Simulation summary

With GGA-PBEsol, we obtain for TiMnSi2 (P21) (+0.5% uniaxial strain along [001]) a maximum first-shell Mn–neighbour separation r<sub>max</sub> of 2.263 Å and a mean transverse strain ε<sub>trans</sub> of -0.156 %.
With RPBE, we obtain for ZrO2 (P42/nmc) a CBM effective mass of 0.84 m0.
With GGA-PBE, we obtain for MoSiO4 (Cmmm) a crystal density of 5.434 g cm⁻³, an average nearest-neighbor distance ⟨d<sub>NN</sub>⟩ of 1.829 Å, an a of 6.401 Å, a b of 6.588 Å, a c of 2.725 Å and a Si-site bond length averaged over the 6 nearest neighbours of 1.797 Å.
Calculations on Co3TlN (Pm-3m, cubic) (ferromagnetic configuration) with GGA-PBEsol yield a density of states within about 0.4 eV of the Fermi energy of 0.863 states/eV per atom, a spin polarisation in the vicinity of the Fermi level of -40.95 % and a largest atomic spin magnetic moment of 0.871 Bohr magnetons.